r2SCAN, harmonic gives simple cubic elemental phosphorus a lowest wavenumber of the cell-doubling phonons calculated with r2SCAN (negative if imaginary) of -266 cm-1, a r²SCAN minimum phonon frequency (negative if imaginary, otherwise set to 0) of -266 cm-1 and a highest frequency in the r²SCAN phonon dispersion of 369 cm-1.